DFT results

BaPBiO6 [P312, no. 149]
functional: r2SCAN+D3(BJ)-ATM
formation energy: -2.0 eV per atom

NiAg2 [I4/mmm, no. 139]
functional: BEEF-vdW
formation energy: 0.2 eV per atom